| Crystal | System | Method | Remark | Transition level above valence band of amorphous Hf0.5Zr0.5O2 (+3/+2) [eV] |
|---|---|---|---|---|
| missing O atom with H added, near the boundary of amorphous Hf0.5Zr0.5O2 on amorphous SiO2 | 1.2 Å into the a-Hf0.5Zr0.5O2 from interface 1 | r²SCAN | one site in one model; a metastable level in HSE06; the passivant doesn't stay bonded at the defect; includes a wider rearrangement of the stack; the same calculation in HSE06 missed its lab check | 3.91 |